Formula & Space group & System & Theory & Remark & Result \\
\hline
Pd$_2$SiGe & Pmc2$_1$ & Bi$_\text{Ge}$ defect, Bi doping level: 25% & DFT-LDA & - & density of electronic states g(E) within roughly 0.4 eV on either side of the Fermi level 0.327 states/eV per atom \\
Hf$_2$ZrSe$_5$Te & P3m1 & - & r²SCAN+rVV10 & - & density of electronic states g(E) within roughly 0.4 eV on either side of the Fermi level 0.115 states/eV per atom \\
Ti$_3$Ge$_2$Si$_4$ & C222 & - & rSCAN & - & density of electronic states g(E) within roughly 0.4 eV on either side of the Fermi level 0.408 states/eV per atom \\
Nb4WCN4 & P3m1 & neutral N vacancy (site 3 of 4), 40-atom cell & r2SCAN meta-GGA & - & density of electronic states g(E) within roughly 0.4 eV on either side of the Fermi level 0.306 states/eV per atom \\
BiTaS$_4$ & Cm & neutral v$_\text{Bi}$ defect, 36-atom host supercell & PBE+D3(BJ) & - & density of electronic states g(E) within roughly 0.4 eV on either side of the Fermi level 0.305 states/eV per atom \\
TiGeSi & Fdd2 & Ga$_\text{Si}$ defect, site fraction 1/12 & DFT-LDA & - & density of electronic states g(E) within roughly 0.4 eV on either side of the Fermi level 0.383 states/eV per atom \\
PtTe & R-3m & Sb$_\text{Te}$ defect, site fraction 1/14 & DFT-LDA & - & density of electronic states g(E) within roughly 0.4 eV on either side of the Fermi level 0.455 states/eV per atom \\
In6Al2N7As & Cm & Pb substituting for In (site 5 of 6), 1 in 12 & r2SCAN meta-GGA & - & density of electronic states g(E) within roughly 0.4 eV on either side of the Fermi level 0.109 states/eV per atom \\
rock-salt TiN & Fm-3m & - & LAK & - & density of electronic states g(E) within roughly 0.4 eV on either side of the Fermi level 0.390 states/eV per atom \\
Zr$_2$NbC$_2$N & P-3m1 & W$_\text{Nb}$ defect, site fraction 1/4 & r²SCAN+SOC & - & density of electronic states g(E) within roughly 0.4 eV on either side of the Fermi level 0.248 states/eV per atom \\
HfSeTe & P-6m2 & - & r2SCAN meta-GGA & - & density of electronic states g(E) within roughly 0.4 eV on either side of the Fermi level 0.298 states/eV per atom \\
TiCrP & P-62m & - & GGA-PBEsol & - & density of electronic states g(E) within roughly 0.4 eV on either side of the Fermi level 0.593 states/eV per atom \\
PtCuAl$_3$ & P3m1 & - & GGA-PBE & - & density of electronic states g(E) within roughly 0.4 eV on either side of the Fermi level 0.216 states/eV per atom \\
Hf$_3$TiC$_2$N$_2$ & R3m & neutral N$_\text{C}$ defect (next to 3 Hf and 3 Ti), 32-atom host supercell & GGA-PBEsol & - & density of electronic states g(E) within roughly 0.4 eV on either side of the Fermi level 0.270 states/eV per atom \\
PdTeSe & P3m1 & Br$_\text{Se}$ defect (site 1 of 3), site fraction 1/12 & GGA-PBE & - & density of electronic states g(E) within roughly 0.4 eV on either side of the Fermi level 0.479 states/eV per atom \\
ZrMo$_2$ & I4$_1$/amd & Hf$_\text{Zr}$ defect, biaxial ε$_∥$ = -0.8% on (001), doping level 1/8 & GGA-PBEsol & - & density of electronic states g(E) within roughly 0.4 eV on either side of the Fermi level 0.617 states/eV per atom \\
CSi$_7$ & P-4m2 & Mg$_\text{Si}$ defect (site 2 of 4), site fraction 1/28 & GGA-PBEsol & doubtful & density of electronic states g(E) within roughly 0.4 eV on either side of the Fermi level 0.151 states/eV per atom \\
Hf$_4$CN$_3$ & Cmmm & Zr$_\text{Hf}$ defect (next to 2 C and 4 N), Zr doping level: 25% & GGA-PBEsol & - & density of electronic states g(E) within roughly 0.4 eV on either side of the Fermi level 0.261 states/eV per atom \\
Co$_4$HfZrSi$_4$ & P4/mmm & Ge$_\text{Si}$ defect (site 2 of 2), Ge doping level: 25% & r2SCAN meta-GGA & - & density of electronic states g(E) within roughly 0.4 eV on either side of the Fermi level 0.520 states/eV per atom \\
In$_2$Te$_2$S & - & ultrathin sheet & GGA-PBE & - & density of electronic states g(E) within roughly 0.4 eV on either side of the Fermi level 0.345 states/eV per atom \\
TiCrB & P-62m & Cl$_\text{B}$ defect (next to 6 Cr and 3 Ti), Cl doping level: 11.1% & GGA-PBE & - & density of electronic states g(E) within roughly 0.4 eV on either side of the Fermi level 0.717 states/eV per atom; spin polarization near the Fermi level -2.17 %; cell spin magnetic moment 9.414 μ_B; maximum local spin moment 1.098 μ_B \\
NbSi$_2$C$_3$ & P3m1 & Y$_\text{Nb}$ defect, Y doping level: 11.1% & RPBE & - & density of electronic states g(E) within roughly 0.4 eV on either side of the Fermi level 0.304 states/eV per atom \\
TiFeSb & F-43m & Nb$_\text{Ti}$ defect, site fraction 1/8 & GGA-PBEsol & - & density of electronic states g(E) within roughly 0.4 eV on either side of the Fermi level 0.909 states/eV per atom; spin polarization near the Fermi level -58.34 %; cell spin magnetic moment 6.612 μ_B; maximum local spin moment 1.079 μ_B \\
Si7C3Ge4 & R3m & P substituting for Ge (next to 4 Si), 8.33% P & PBE+D3 & - & density of electronic states g(E) within roughly 0.4 eV on either side of the Fermi level 0.140 states/eV per atom \\
Co$_3$Pt$_5$GeSi$_7$ & Pm & Al$_\text{Si}$ defect (site 5 of 7), Al doping level: 7.14% & GGA-PBEsol & - & density of electronic states g(E) within roughly 0.4 eV on either side of the Fermi level 0.254 states/eV per atom \\
MnTiSe3 & P1 & - & DFT-LDA & - & density of electronic states g(E) within roughly 0.4 eV on either side of the Fermi level 0.599 states/eV per atom; maximum local spin moment 4.122 μ_B \\
WMo$_2$VS$_8$ & Pmm2 & As$_\text{S}$ defect (next to 1 Mo and 2 W), As doping level: 12.5% & r²SCAN+rVV10 & doubtful & density of electronic states g(E) within roughly 0.4 eV on either side of the Fermi level 0.458 states/eV per atom \\
NbSiC$_2$ & P3m1 & As$_\text{C}$ defect (site 2 of 6), site fraction 1/18 & AM05 & - & density of electronic states g(E) within roughly 0.4 eV on either side of the Fermi level 0.382 states/eV per atom \\
BeCo$_2$Si & Fm-3m & neutral v$_\text{Be}$ defect, 32-atom host supercell & GGA-PBEsol & doubtful & density of electronic states g(E) within roughly 0.4 eV on either side of the Fermi level 0.333 states/eV per atom \\
TaSn4S10 & P-3m1 & neutral Sn vacancy (site 2 of 2), 45-atom cell & optB88-vdW & - & density of electronic states g(E) within roughly 0.4 eV on either side of the Fermi level 0.423 states/eV per atom \\
Ag$_5$CuSn$_2$ & Pm & - & GGA-PBEsol & - & density of electronic states g(E) within roughly 0.4 eV on either side of the Fermi level 0.261 states/eV per atom \\
Pd & - & In$_\text{Pd}$ defect, site fraction 1/27 & GGA-PBE & doubtful & density of electronic states g(E) within roughly 0.4 eV on either side of the Fermi level 1.426 states/eV per atom \\